Calculations on ordered Cd0.75Zn0.25Te0.25S0.25Se0.5 (space group Pm, No. 6) (3 + 3 superlattice) with DFT-PBEsol (remark: doubtful: the cells may differ in a second way, such as a distortion that only some of them made, so their differences needn't come from the stated change) yield an average nearest-neighbor distance of 2.518 Å. Calculations on ordered HfBr1.5Cl1.5 (space group P-62m, No. 189) with PBE+D3(BJ) (remark: doubtful) yield an average nearest-neighbor distance of 2.583 Å. Calculations on HfCl4 (space group P2/c, No. 13) with r2SCAN+D3(BJ) (remark: doubtful) yield an average nearest-neighbor distance of 2.368 Å. With DFT-PBEsol, we obtain for FeSeS (space group Pmn2_1, No. 31) an average nearest-neighbor distance of 2.244 Å, a lattice parameter along the a axis of 3.444 Å, a unit-cell parameter c of 5.512 Å and an average distance d_avg from Se to the 4 nearest atoms of 2.340 Å.